DFT results

With r2SCAN meta-GGA, we obtain for H at an interstitial site in amorphous In-Mg oxide (In:Mg = 5:1 at. ratio) (charge -1, with H bonded to In at 1.80 Å, Mg at 2.04 Å, In at 2.38 Å, and 2.32 Å from the nearest O) (remark: a learned potential made the glass; this method's wavenumbers just missed their lab check) a highest H vibrational frequency in the harmonic approximation of 1605 1/cm and a net charge on H by Bader partitioning of -0.48 e.